Simulation summary

1. interstitial C in a bcc Mo Σ27 (1 4̄ 1)/(1̄1 4̄ 5) asymmetric GB with 35.4° misorientation, site ranked 2 of 67 from the most stable by a learned potential, 0.79 solute atoms per nm²: r2SCAN meta-GGA (remark: not checked against measurements; the solute changed the boundary's structure) segregation energy, E_seg = E(segregated) − E(most stable site in bulk Mo) -2.56 eV